- zero-bias junction of w-Zn$_{0.67}$Mg$_{0.33}$O(0001) with Si-terminated CoSi$_2$(111) on both sides, 8 cation planes thick, ordered alloy with zigzag chains of the rarer cation, fluorite-type CoSi2 strained to fit the film, single domain: r2SCAN+rVV10 (remark: not checked against measurements; an electrode reconstructed; an interface reacted) out-of-plane strain at the film center relative to bulk with the same in-plane lattice parameters 0.2 %